First-principles data

At the r²SCAN shifted to the HSE06 gap level, LaZrSbO6 in P312 shows a n(0) of 1.91, a high-frequency dielectric constant of 3.67, a refractive index n (λ = 589 nm) of 1.95, a static electronic birefringence of 0.069, a 589 nm birefringence of 0.074 and an Abbe coefficient of 42.